First-principles data

When the etch step H(g) → H (on its neighbour Si), with the surface's Si-Si parted (the first reaction of H• near the Si-Si back bond of (*Si)2(*SiH)SiH) on H-terminated Si(100)-(2×1), one H per dimer atom (cell area 1.18 nm²) is calculated with rev-vdW-DF2//r2SCAN+rVV10 (remark: not checked against measurements), the reaction energy (from the separated reactants to the product) is -1.11 eV.
When an In atom (bonded to 6 O at 2.07 to 2.28 Å) in a-InGaZnO (In:Ga:Zn = 3:1:1) (no defects, quench #2) is calculated with LAK on r2SCAN geometries (remark: such values missed their lab check, which had only other elements; a learned potential made the glass), the quadrupole coupling C_Q of ¹¹⁵In is -208 MHz.